Computed values

polar orthorhombic (Pca21) ZrO2 with Ni on 6.25% of the cation sites and compensating vacancies on 3.12% of the O sites, stress-free, one quasi-random Zr30Ni2O62 cell, uniform polarization reversal with oxygen crossing the cation planes, through Pbcm by LDA (remark: not checked against measurements) => barrier height for polarization switching 139.1 meV per formula unit, relative energy of the reversed state (initial state = 0, dopants not redistributed) 27.4 meV per formula unit
polar orthorhombic (Pca21) Hf0.5Zr0.5O2 with Mg on 3.12% of the cation sites and compensating vacancies on 1.56% of the O sites, (111) film at -1% biaxial strain, one quasi-random Zr16Hf15MgO63 cell, uniform polarization reversal with oxygen crossing the cation planes, through Pbcm by PBEsol (remark: not checked against measurements) => barrier height for polarization switching 142.4 meV per formula unit, relative energy of the reversed state (initial state = 0, dopants not redistributed) 1.1 meV per formula unit, ½ΔP on switching, c-axis component 65.2 μC cm⁻²
polar orthorhombic (Pca21) ZrO2 with Si on 6.25% of the cation sites, (001) film at -1% biaxial strain, one quasi-random Zr30Si2O64 cell, lowest unconstrained path found for polarization reversal in 32 formula units by PBEsol (remark: not checked against measurements; the path passes a structure below both polar states) => barrier height for polarization switching 1.3 meV per formula unit
germanium-doped ZrO<sub>2</sub> in the polar Pca2_1 phase, Ge on 6.25% of cation sites, (001) epitaxial film, biaxial strain of +1%, alloy modelled by one Zr<sub>30</sub>Ge<sub>2</sub>O<sub>64</sub> SQS, spatially uniform switching by oxygen transit through the metal planes, via Pbcm by r2SCAN+rVV10 (remark: not checked against measurements) => barrier height for polarization switching 167.1 meV per formula unit, relative energy of the reversed state (initial state = 0, dopants not redistributed) 0.3 meV per formula unit, ½ΔP on switching, c-axis component 79.0 μC cm⁻²
polar orthorhombic (Pca21) HfO2 with Mg on 3.12% of the cation sites and compensating vacancies on 1.56% of the O sites, stress-free, one quasi-random Hf31MgO63 cell, uniform polarization reversal with oxygen crossing the cation planes, through Pbcm by HSE06 on r2SCAN+rVV10 geometries (remark: not checked against measurements) => barrier height for polarization switching 187.5 meV per formula unit
wz-Ga<sub>0.75</sub>Sc<sub>0.25</sub>N with a cation-site Al concentration of 50%, zero stress, single Al<sub>24</sub>Sc<sub>12</sub>Ga<sub>12</sub>N<sub>48</sub> SQS, homogeneous polarization switching via the nonpolar h-BN-like phase by r2SCAN+rVV10 (remark: not checked against measurements) => barrier height for polarization switching 172.1 meV per formula unit, relative energy of the reversed state (initial state = 0, dopants not redistributed) 2.8 meV per formula unit
Pca2_1 ZrO<sub>2</sub> with 12.5 cat.% Y clustered on adjacent cation sites and compensating V_O on 3.12% of O sites, unstressed, Zr<sub>28</sub>Y<sub>4</sub>O<sub>62</sub> simulation cell, polarization switching of 32 f.u. along the lowest unconstrained path identified by PBEsol (remark: not checked against measurements; the polar phase is strongly distorted) => barrier height for polarization switching 45.0 meV per formula unit
wz-GaN with a cation-site B concentration of 8.33%, film orientation (0001), biaxial strain -2%, one Ga<sub>44</sub>B<sub>4</sub>N<sub>48</sub> SQS, switching path: uniform, via layered hexagonal by r2SCAN (remark: not checked against measurements) => barrier height for polarization switching 526.1 meV per formula unit, relative energy of the reversed state (initial state = 0, dopants not redistributed) -0.2 meV per formula unit
polar Pca2₁ phase of HfO<sub>2</sub> with 6.25 cat.% Y and 6.25 cat.% Nb, cell relaxed to zero stress, single Hf<sub>28</sub>Y<sub>2</sub>Nb<sub>2</sub>O<sub>64</sub> SQS, all units switched together via the tetragonal structure by LDA (remark: not checked against measurements) => barrier height for polarization switching 60.2 meV per formula unit, relative energy of the reversed state (initial state = 0, dopants not redistributed) -3.0 meV per formula unit, ½ΔP on switching, c-axis component 56.6 μC cm⁻²
polar Pca2₁ phase of ZrO<sub>2</sub> with 3.12 cat.% Y and 3.12 cat.% Ta, zero stress, single Zr<sub>30</sub>YTaO<sub>64</sub> SQS, homogeneous polarization switching via Pbcm, O ions crossing the cation planes by r2SCAN+rVV10 (remark: not checked against measurements) => barrier height for polarization switching 130.0 meV per formula unit, relative energy of the reversed state (initial state = 0, dopants not redistributed) 0.0 meV per formula unit, ½ΔP on switching, c-axis component 66.7 μC cm⁻²
Pca2₁ ZrO<sub>2</sub> with 6.25% Bi on cation sites, compensated by vacancies on 1.56% of O sites, zero stress, single Zr<sub>30</sub>Bi<sub>2</sub>O<sub>63</sub> SQS, homogeneous polarization switching via Pbcm, O ions crossing the cation planes by r2SCAN (remark: not checked against measurements) => barrier height for polarization switching 138.9 meV per formula unit, relative energy of the reversed state (initial state = 0, dopants not redistributed) 1.8 meV per formula unit, ½ΔP on switching, c-axis component 67.7 μC cm⁻²
wz-GaN with a cation-site Lu concentration of 50%, zero external stress, single Ga<sub>24</sub>Lu<sub>24</sub>N<sub>48</sub> SQS cell, lowest-lying free (unconstrained) switching path found, 48-f.u. cell by r2SCAN (remark: not checked against measurements) => barrier height for polarization switching 55.0 meV per formula unit
wurtzite GaN with Sc on 33.3% of the cation sites, (0001) film at +2% biaxial strain, one quasi-random Ga32Sc16N48 cell, uniform polarization reversal through the layered hexagonal structure by HSE06 on r2SCAN+rVV10 geometries (remark: not checked against measurements) => barrier height for polarization switching 228.8 meV per formula unit
cerium-doped ZrO<sub>2</sub> in the polar Pca2_1 phase, Ce on 6.25% of cation sites, (111) thin film, in-plane biaxial strain 0%, one Zr<sub>30</sub>Ce<sub>2</sub>O<sub>64</sub> quasirandom supercell, homogeneous ferroelectric switching with the path passing through the tetragonal polymorph by r2SCAN+rVV10 (remark: not checked against measurements) => barrier height for polarization switching 34.0 meV per formula unit, relative energy of the reversed state (initial state = 0, dopants not redistributed) 2.7 meV per formula unit, ½ΔP on switching, c-axis component 50.9 μC cm⁻², spontaneous polarization along the film normal 29.7 μC cm⁻²
wurtzite Al0.83Sc0.17N with Y on 16.7% of the cation sites, stress-free, one quasi-random Al32Sc8Y8N48 cell, uniform polarization reversal through the layered hexagonal structure by HSE06 on r2SCAN+rVV10 geometries (remark: not checked against measurements) => barrier height for polarization switching 143.9 meV per formula unit
polar Pca2₁ phase of ZrO<sub>2</sub> with 12.5 cat.% Lu and 12.5 cat.% Nb, no applied stress, Zr<sub>24</sub>Lu<sub>4</sub>Nb<sub>4</sub>O<sub>64</sub> quasirandom supercell (one configuration), homogeneous reversal via polar-spacer layer interchange by HSE06 on r2SCAN+rVV10 geometries (remark: not checked against measurements; may be too low, as this method's own top may lie elsewhere; another path to the same state is lower) => barrier height for polarization switching 26.0 meV per formula unit
Pca2₁ ZrO<sub>2</sub> with 3.12% Ca on cation sites, compensated by vacancies on 1.56% of O sites, zero stress, single Zr<sub>31</sub>CaO<sub>63</sub> SQS, homogeneous polarization switching via Pbcm, O ions crossing the cation planes by r2SCAN+rVV10 (remark: not checked against measurements) => barrier height for polarization switching 131.4 meV per formula unit, relative energy of the reversed state (initial state = 0, dopants not redistributed) -0.1 meV per formula unit, ½ΔP on switching, c-axis component 65.4 μC cm⁻²
charge-compensated La/Ti co-doped polar orthorhombic Hf<sub>0.5</sub>Zr<sub>0.5</sub>O<sub>2</sub> (Pca2_1) with La on 12.5% and Ti on 6.25% of cation sites and vacancies on 3.12% of O sites, zero external stress, single Hf<sub>13</sub>Zr<sub>13</sub>La<sub>4</sub>Ti<sub>2</sub>O<sub>62</sub> SQS cell, lowest-lying free (unconstrained) switching path found, 32-f.u. cell by HSE06 on r2SCAN+rVV10 geometries (remark: not checked against measurements) => barrier height for polarization switching 41.8 meV per formula unit
wurtzite AlN alloyed with Ca and V at 16.7% and 8.33% of the cation sites, respectively, zero stress, single Al<sub>36</sub>Ca<sub>8</sub>V<sub>4</sub>N<sub>48</sub> SQS, homogeneous polarization switching via the nonpolar h-BN-like phase by r2SCAN+rVV10 (remark: not checked against measurements) => barrier height for polarization switching 228.6 meV per formula unit, relative energy of the reversed state (initial state = 0, dopants not redistributed) 19.3 meV per formula unit, ½ΔP on switching, c-axis component 126.5 μC cm⁻²
wurtzite GaN with compensating vacancies on 2.08% of the cation sites and compensating vacancies on 2.08% of the N sites, stress-free, Ga47N47 cell, uniform polarization reversal through the layered hexagonal structure by r2SCAN (remark: not checked against measurements) => barrier height for polarization switching 424.2 meV per formula unit, relative energy of the reversed state (initial state = 0, dopants not redistributed) -0.1 meV per formula unit
Pca2₁ ZrO<sub>2</sub> with 3.12% Sr on cation sites, compensated by vacancies on 1.56% of O sites, (001) film under 0% biaxial strain, one quasirandom Zr<sub>31</sub>SrO<sub>63</sub> supercell, lowest of the unconstrained polarization-reversal paths found, 32 f.u. reversed by LDA (remark: not checked against measurements) => barrier height for polarization switching 31.7 meV per formula unit
Pca2₁ Hf<sub>0.5</sub>Zr<sub>0.5</sub>O<sub>2</sub> with 6.25% La on cation sites, compensated by vacancies on 1.56% of O sites, (111) epitaxial film, biaxial strain of +2%, alloy modelled by one Hf<sub>15</sub>Zr<sub>15</sub>La<sub>2</sub>O<sub>63</sub> SQS, spatially uniform switching by oxygen transit through the metal planes, via Pbcm by HSE06 on r2SCAN+rVV10 geometries (remark: not checked against measurements) => barrier height for polarization switching 171.2 meV per formula unit
wurtzite GaN alloyed with Zn and Ti at 4.17% and 4.17% of the cation sites, respectively, zero external stress, single Ga<sub>44</sub>Zn<sub>2</sub>Ti<sub>2</sub>N<sub>48</sub> SQS cell, lowest-lying free (unconstrained) switching path found, 48-f.u. cell by r2SCAN+rVV10 (remark: not checked against measurements) => barrier height for polarization switching 118.2 meV per formula unit
charge-compensated Al/Ce co-doped polar orthorhombic Hf<sub>0.5</sub>Zr<sub>0.5</sub>O<sub>2</sub> (Pca2_1) with Al on 6.25% and Ce on 3.12% of cation sites and vacancies on 1.56% of O sites, zero stress, single Zr<sub>15</sub>Hf<sub>14</sub>Al<sub>2</sub>CeO<sub>63</sub> SQS, homogeneous polarization switching via Pbcm, O ions crossing the cation planes by LDA (remark: not checked against measurements) => barrier height for polarization switching 137.6 meV per formula unit, relative energy of the reversed state (initial state = 0, dopants not redistributed) 22.4 meV per formula unit, ½ΔP on switching, c-axis component 74.2 μC cm⁻²
polar Pca2₁ orthorhombic ZrO<sub>2</sub>, (001)-oriented film under -2% epitaxial (biaxial) strain, coherent switching in which polar and spacer layers interchange by HSE06 on r2SCAN+rVV10 geometries (remark: not checked against measurements) => barrier height for polarization switching 42.7 meV per formula unit
polar Pca2₁ phase of ZrO<sub>2</sub> with 12.5 cat.% Al and F on 6.25% of anion sites, cell relaxed to zero stress, single Zr<sub>28</sub>Al<sub>4</sub>O<sub>60</sub>F<sub>4</sub> SQS, all units switched together via the tetragonal structure by r2SCAN+rVV10 (remark: not checked against measurements; the polar phase is strongly distorted; a more distorted form of the stress-free polar phase is lower) => barrier height for polarization switching 34.3 meV per formula unit, relative energy of the reversed state (initial state = 0, dopants not redistributed) 29.3 meV per formula unit, ½ΔP on switching, c-axis component 27.0 μC cm⁻²
polar orthorhombic (Pca21) Hf0.5Zr0.5O2, (001) film at -1% biaxial strain, one quasi-random Hf16Zr16O64 cell, uniform polarization reversal with the polar and spacer layers swapping roles by LDA (remark: not checked against measurements) => barrier height for polarization switching 58.4 meV per formula unit, ½ΔP on switching, c-axis component 59.4 μC cm⁻²
Pca21-phase HfO<sub>2</sub> with yttrium on 6.25% of its cation sites, 1.56% of its O sites vacant to compensate and a further 1.56% vacant without compensation, no applied stress, Hf<sub>30</sub>Y<sub>2</sub>O<sub>62</sub> quasirandom supercell (one configuration), homogeneous reversal via polar-spacer layer interchange by r2SCAN+rVV10 (remark: not checked against measurements) => barrier height for polarization switching 64.6 meV per formula unit, relative energy of the reversed state (initial state = 0, dopants not redistributed) 9.8 meV per formula unit, ½ΔP on switching, c-axis component 52.7 μC cm⁻²
wurtzite AlN with Sc on 8.33% of the cation sites, (0001) film at -3% biaxial strain, one quasi-random Al44Sc4N48 cell, lowest unconstrained path found for polarization reversal in 48 formula units by HSE06 on r2SCAN+rVV10 geometries (remark: not checked against measurements) => barrier height for polarization switching 86.5 meV per formula unit
polar orthorhombic (Pca21) HfO2 with Ti on 6.25% of the cation sites, (111) film at 0% biaxial strain, one quasi-random Hf30Ti2O64 cell, uniform polarization reversal through the tetragonal structure by LDA (remark: not checked against measurements; the tetragonal structure is distorted) => barrier height for polarization switching 79.7 meV per formula unit, relative energy of the reversed state (initial state = 0, dopants not redistributed) 1.9 meV per formula unit, ½ΔP on switching, c-axis component 57.6 μC cm⁻²
titanium-doped ZrO<sub>2</sub> in the polar Pca2_1 phase, Ti on 3.12% of cation sites, zero external stress, single Zr<sub>31</sub>TiO<sub>64</sub> SQS cell, lowest-lying free (unconstrained) switching path found, 32-f.u. cell by PBEsol (remark: not checked against measurements; its saddle is one of uniform reversal) => barrier height for polarization switching 36.1 meV per formula unit
polar Pca2₁ phase of ZrO<sub>2</sub> with 12.5 cat.% Y and F on 6.25% of anion sites, zero stress, single Zr<sub>28</sub>Y<sub>4</sub>O<sub>60</sub>F<sub>4</sub> SQS, homogeneous polarization switching via Pbcm, O ions crossing the cation planes by PBEsol (remark: not checked against measurements) => barrier height for polarization switching 130.8 meV per formula unit, relative energy of the reversed state (initial state = 0, dopants not redistributed) 1.8 meV per formula unit, ½ΔP on switching, c-axis component 63.1 μC cm⁻²